First-principles data

Task: estimate the r2SCAN result for tetragonal zirconium copper germanide Zr$_{3}$Cu$_{4}$Ge$_{6}$ (space group I4/mmm).
Answer: avg. Bader charge (Zr) 1.53 e, avg. Bader charge (Cu) -0.13 e and avg. Bader charge (Ge) -0.68 e

Q: What does r2SCAN give for hexagonal Y$_{10}$Ge$_{3}$Bi$_{3}$ (space group P$\bar{6}$2m)?
A: The L* value is 71, the CIELAB a* is 5, the CIELAB b* is -2 and the chroma C* is 5.

Q: What does r2SCAN give for monoclinic Sr-Ca-Pd compound SrCa$_{2}$Pd$_{2}$ (space group C2/c)?
A: The hyperbolic bandwidth is 0.00 eV and the mean imaginary dielectric constant ε₂ due to interband transitions at wavelengths of 800 to 2500 nm is 30.

Task: estimate the r2SCAN result for Y2In2Al (space group C2/m).
Answer: aluminum electric field gradient (V$_{zz}$) 0.99 ×10²¹ V/m², Al-site field-gradient asymmetry parameter 0.40, magnitude of the Al quadrupole coupling constant 3.51 MHz and highest Al NQR frequency 1.02 MHz

Task: estimate the r2SCAN result for rhombohedral Cu-Au-Zn-Al compound CuAu$_{4}$ZnAl$_{2}$ (space group R$\bar{3}$m).
Answer: imaginary dielectric function ε$_{2}$ (interband only) at 0.5 eV 13, imaginary dielectric function ε$_{2}$ (interband only) at 0.75 eV 20, imaginary dielectric function ε$_{2}$ (interband only) at 1 eV 11, imaginary dielectric function ε$_{2}$ (interband only) at 1.25 eV 8.8, imaginary dielectric function ε$_{2}$ (interband only) at 1.5 eV 11 and imaginary dielectric function ε$_{2}$ (interband only) at 2 eV 19

Q: What does r²SCAN+rVV10 give for UO2At (space group Cmcm)?
A: The m*$_{e}$ (∥ layers) is 2.9 m_e, the electron density-of-states effective mass is 6.0 m_e, the CB effective density of states at 300 K is 3.7e+20 cm^-3, the energy of the next same-spin conduction band above the lowest conduction band is 0.02 eV, the hole effective mass is 1.0 m_e and the in-plane hole effective mass is 0.73 m_e.

Task: estimate the r2SCAN result for RuAuAl2 (space group P4/mmm).
Answer: imaginary dielectric function ε$_{2}$ (interband only) at 0.5 eV 19, imaginary dielectric function ε$_{2}$ (interband only) at 0.75 eV 21, imaginary dielectric function ε$_{2}$ (interband only) at 1 eV 32, imaginary dielectric function ε$_{2}$ (interband only) at 1.25 eV 23, imaginary dielectric function ε$_{2}$ (interband only) at 1.5 eV 15 and imaginary dielectric function ε$_{2}$ (interband only) at 2 eV 13

Q: What does r2SCAN give for orthorhombic scandium hafnium cobalt silicide ScHf$_{2}$Co$_{4}$Si$_{4}$ (space group Immm)?
A: The Sc 3d partial density of states at the Fermi level per eV per Sc atom is 0.45, the Hf 5d partial density of states at the Fermi level per eV per Hf atom is 0.33, the Co 3d partial density of states at the Fermi level per eV per Co atom is 0.67 and the Si 3p partial density of states at the Fermi level per eV per Si atom is 0.20.

Q: What does r2SCAN give for hexagonal Ba-Cu-Zn compound BaCuZn (space group P$\bar{6}$m2)?
A: The barium 5p occupation number per atom is 6.0, the mean energy of the filled barium 5p states measured from the Fermi level is -13.93 eV, the copper 3d occupation number per atom is 9.9, the mean energy of the filled copper 3d states measured from the Fermi level is -2.91 eV, the zinc 3d occupation number per atom is 10 and the mean energy of the filled zinc 3d states measured from the Fermi level is -7.45 eV.

Task: estimate the HSE06 result for NaCl-type NaBr.
Answer: computed min. direct gap 5.50 eV, computed band gap including spin-orbit coupling 5.31 eV and computed direct band gap with SOC 5.31 eV
Experiment gives it a band gap of 7.5 eV (NaCl structure) and a band gap of 7.7 eV (single crystal).

Q: What does r²SCAN+rVV10 give for Sr2SiSe2S2 (space group P21/m)?
A: The avg. Bader charge (Sr) is 1.56 e, the avg. Bader charge (Si) is 2.50 e, the avg. Bader charge (Se) is -1.34 e and the avg. Bader charge (S) is -1.47 e.

Q: What does r²SCAN+rVV10 give for rhombohedral BaCaAsI (space group R3m)?
A: The computed direct band gap with SOC is 1.69 eV.